According to HSE06-D3(BJ)//r2SCAN+rVV10, the reaction MoF6 → MoF5* + F* at a full inhibitor layer of bis(dimethylamino)dimethylsilane (bound by SiMe2(NMe2)2 + H* → SiC4H12N* + C2H7N; 1.8 per nm²) on amorphous Al2O3 with 7.2 OH per nm² (1.11 nm² cell) (remark: not checked against measurements; from a constrained structure, not a true saddle; its electronic state is in doubt; one patch of a glass that a learned potential made; other bonds change too; the slab has a lower form; the top may be a constrained point on the way into the layer) has a change in transition-state energy on inhibition, inhibited minus uninhibited, most favourable site on each surface of 0.72 eV.
At the r2SCAN+rVV10 level, the reaction Ru(tmm)(CO)3 → Ru(tmm)(CO)2* + CO (Ru(tmm)(CO)3 = tricarbonyl(trimethylenemethane)ruthenium) at a full inhibitor layer of 3-hexyne (bound by hexyne + H* → C6H11*; 2.7 per nm²), less one molecule per cell, on native oxide of molybdenum, modeled as amorphous MoO3 with 4.1 OH per nm² (simulation cell cross-section 1.46 nm²) (remark: not checked against measurements; an unconfirmed saddle; one patch of a glass that a learned potential made) shows a change in transition-state energy on inhibition, inhibited minus uninhibited, most favourable site on each surface of 0.40 eV.